First-principles data

Ag₂AuCu₅ (space group Amm2); r2SCAN; reflectivity R(λ = 589 nm) 76.10 %; optical constant n at 589 nm 0.925; imaginary refractive index (589 nm) 3.431; imaginary refractive index (193 nm) 1.457
SeSn₃Te₂ (space group I4/mmm); r2SCAN; reflectivity R(λ = 589 nm) 68.93 %; optical constant n at 589 nm 4.030; imaginary refractive index (589 nm) 5.156; optical constant n at 193 nm 1.342; imaginary refractive index (193 nm) 1.543
Al₂Hg₅ (space group I4/mmm), at 2.5 GPa; LDA; reflectivity R(λ = 589 nm) 87.02 %; optical constant n at 589 nm 1.321; imaginary refractive index (589 nm) 5.942; optical constant n at 193 nm 0.501; imaginary refractive index (193 nm) 1.258
AgO₆Ta₂ (space group P-1); r2SCAN (remark: doubtful: a missing or small moment may come from starting with too little spin, or none); reflectivity R(λ = 589 nm) 15.30 %; optical constant n at 589 nm 2.228; imaginary refractive index (589 nm) 0.319
Cu₅Ni₂Rh (space group C2/m); r2SCAN; reflectivity R(λ = 589 nm) 64.14 %; optical constant n at 589 nm 2.437; imaginary refractive index (589 nm) 3.921; optical constant n at 193 nm 1.255; imaginary refractive index (193 nm) 1.816
CNVZr (space group P4mm); PBEsol (remark: doubtful: two programs disagree under PBEsol); reflectivity R(λ = 589 nm) 39.14 %; imaginary refractive index (589 nm) 2.001
Cd₅HgO₆ (space group C2/m); PBEsol; reflectivity R(λ = 589 nm) 24.05 %; optical constant n at 589 nm 2.766; imaginary refractive index (589 nm) 0.621; optical constant n at 193 nm 1.793; imaginary refractive index (193 nm) 1.274
Ga₃HgIr₄ (space group P4/mmm), on the lattice of Ir4ZnGa3; SCAN+rVV10; reflectivity R(λ = 589 nm) 48.40 %; optical constant n at 589 nm 3.132; imaginary refractive index (589 nm) 2.684; optical constant n at 193 nm 2.398; imaginary refractive index (193 nm) 1.541
MgO₃Si post-perovskite, -1% biaxial strain in the (001) plane; HSE06+BSE; reflectivity R(λ = 589 nm) 8.645 %; optical constant n at 589 nm 1.833; vs measured: unstrained MgO3Si (enstatite): refractive index = 1.66 (at 589 nm, single listed value)
Co₃Nb₂Zn₂ (space group R-3m), spins ferromagnetic; PBEsol; reflectivity R(λ = 589 nm) 51.10 %; optical constant n at 589 nm 3.987; imaginary refractive index (589 nm) 2.782; optical constant n at 193 nm 1.099; imaginary refractive index (193 nm) 2.420
MoSi₄Zr₅ (space group P4/m); mBEEF; reflectivity R(λ = 589 nm) 51.64 %; optical constant n at 589 nm 3.365; imaginary refractive index (589 nm) 2.963; optical constant n at 193 nm 2.152; imaginary refractive index (193 nm) 2.429
GaMo₆Ni (space group Pm-3); r2SCAN; reflectivity R(λ = 589 nm) 60.68 %; optical constant n at 589 nm 4.234; imaginary refractive index (589 nm) 3.959; optical constant n at 193 nm 1.221; imaginary refractive index (193 nm) 3.039
zinc-blende OZn, +3.38% shear strain between [110] and [001]; r2SCAN; reflectivity R(λ = 589 nm) 12.97 %; optical constant n at 589 nm 2.055; imaginary refractive index (589 nm) 0.334; optical constant n at 193 nm 2.006; imaginary refractive index (193 nm) 0.389; vs measured: unstrained OZn (P63mc): refractive index = 2.02
GaS₃Sb₃Te₃ (space group Pm), -0.5% uniaxial strain along [010]; r2SCAN+D3(BJ); reflectivity R(λ = 589 nm) 53.84 %; optical constant n at 589 nm 4.631; imaginary refractive index (589 nm) 2.902; optical constant n at 193 nm 1.194; imaginary refractive index (193 nm) 1.712
AuRhTa (space group I4mm); TPSS; reflectivity R(λ = 589 nm) 49.54 %; optical constant n at 589 nm 5.084; imaginary refractive index (589 nm) 1.813; optical constant n at 193 nm 1.571; imaginary refractive index (193 nm) 2.323
Cd4HgO5 (space group I4/m); r2SCAN; reflectivity R(λ = 589 nm) 22.48 %; optical constant n at 589 nm 2.689; imaginary refractive index (589 nm) 0.515; optical constant n at 193 nm 1.949; imaginary refractive index (193 nm) 0.937